DFT results

compound  symmetry  experiment  theory  remark  formation energy [eV per atom]
KO$_4$I  I4$_1$/a, #88  formation enthalpy -467.2 kJ/mol (298 K)  revPBE  doubtful: it includes the strain energy of another functional's geometry  -0.5
GeBi3SbTe7  P3m1  -  DFT-LDA  -  -0.2